Task: estimate the r2SCAN+D4 result for Ce2SiBr2 in R-3m.
Answer: formation energy -1.55 eV per atom